First-principles data

## HfSn2S6, freestanding sheet
HSE06 results
E_vac − E_VBM: 7.3 eV

## NbSe2Cl2, freestanding sheet, uniaxially strained in-plane by -2%, normal to a shortest lattice vector
HLE17 results
E_vac − E_VBM: 6.9 eV

## ScSb3Se4Te2, freestanding sheet, uniaxially strained in-plane by +2%, normal to a shortest lattice vector
PBEsol results
remark: doubtful
E_vac − E_VBM: 5.6 eV

## In3Ga3Se4Te2, freestanding sheet
PBEsol+D3(BJ) results
remark: doubtful
E_vac − E_VBM: 5.3 eV

## BiSbSeTe2, freestanding sheet
PBEsol+D3(BJ) results
remark: doubtful
E_vac − E_VBM: 5.4 eV

## Sn2GeSe6, sheet, +0.5% biaxial strain in its plane
PBEsol+D3(BJ) results
E_vac − E_VBM: 5.8 eV

## Tl2O, sheet
WC results
E_vac − E_VBM: 4.9 eV

## WMoS3Se, freestanding sheet, in-plane uniaxial ε = +2%, ⊥ shortest lattice translation, other dimensions kept constant
WC results
remark: doubtful
E_vac − E_VBM: 5.9 eV

## Ga4TeSeS2, freestanding sheet
HSE06+D3(BJ) results
remark: doubtful
E_vac − E_VBM: 6.0 eV

## SnS2 (tin disulfide), freestanding sheet
SCAN results
E_vac − E_VBM: 7.1 eV

## GeBiSbTe4, sheet
r²SCAN results
remark: doubtful
E_vac − E_VBM: 5.3 eV

## ordered PbS0.5Se0.5, freestanding sheet, -1.6% in-plane biaxial strain
PBEsol results
remark: doubtful
E_vac − E_VBM: 4.1 eV